Simulation summary

Sr2TiZrO6 [P4/mmm], at 2 GPa
functional: GGA-PBEsol
volume: 12.7 Å³/atom

Fe7Co4Ni3 [P4/mmm], +2% uniaxial strain along [001]
functional: GGA-PBE
volume: 11.5 Å³/atom